According to WC, a (11-20)-oriented V<sub>4</sub>Cr<sub>2</sub>Mn<sub>3</sub> surface (P-3m1, #164) (thickness t = 8.0 Å) has a density of states within about 0.2 eV of the Fermi energy of 1.015 states/eV per atom.
According to r²SCAN, a (10-10)-oriented TiCu<sub>2</sub> surface (P6/mmm, #191) (thickness t = 10.9 Å) has a density of states within about 0.2 eV of the Fermi energy of 0.756 states/eV per atom.
At the BEEF-vdW level, the (11-20) surface of Hf4AuZnN2 (P-6m2) (8.0 Å film) shows a density of states within about 0.2 eV of the Fermi energy of 0.588 states/eV per atom.
According to rev-vdW-DF2, a (11-20)-oriented La<sub>2</sub>RhAs<sub>2</sub> surface (P6<sub>3</sub>/mmc, #194) (thickness t = 8.5 Å) has a density of states within about 0.2 eV of the Fermi energy of 0.711 states/eV per atom.
According to r2SCAN+SOC, a (11-20)-oriented NbTi<sub>2</sub>SiC<sub>4</sub> surface (P3m1, #156) (thickness t = 4.9 Å) has a density of states within about 0.2 eV of the Fermi energy of 0.214 states/eV per atom.
According to GGA-PBEsol, a (100)-oriented Hf<sub>2</sub>Al surface (I4/mcm, #140) (thickness t = 10.1 Å) has a density of states within about 0.2 eV of the Fermi energy of 0.846 states/eV per atom.
According to HSE06, a (100)-oriented MnFeSi<sub>2</sub> surface (P2<sub>1</sub>, #4) (thickness t = 13.3 Å) has a density of states within about 0.2 eV of the Fermi energy of 0.195 states/eV per atom, a spin polarization near the Fermi level of -4.93 % and a max. atomic spin moment m<sub>s</sub> of 3.614 μ_B.
According to r²SCAN, the (11-20) surface of Ba2Zn2SiSn (P-6m2) (6.7 Å film) has a density of states within about 0.2 eV of the Fermi energy of 0.462 states/eV per atom.
At the LDA level, Sr2Ag2Ge (C2/c) shows a density of states within about 0.2 eV of the Fermi energy of 0.256 states/eV per atom.
At the GGA-PBEsol level, BaCrS<sub>2</sub> (P4/nmm, #129) shows a density of states within about 0.2 eV of the Fermi energy of 0.153 states/eV per atom, a spin polarization near the Fermi level of 56.71 % and a max. atomic spin moment m<sub>s</sub> of 3.206 μ_B.
At the vdW-DF2 level, a (110)-oriented CrMnAl<sub>2</sub> surface (P4mm, #99) (thickness t = 4.1 Å) shows a density of states within about 0.2 eV of the Fermi energy of 1.011 states/eV per atom, a spin polarization near the Fermi level of 17.60 % and a max. atomic spin moment m<sub>s</sub> of 0.404 μ_B.
At the r²SCAN level, the (110) surface of Pd5Ag4Zn (P4/mmm) (6.0 Å film) shows a density of states within about 0.2 eV of the Fermi energy of 0.527 states/eV per atom.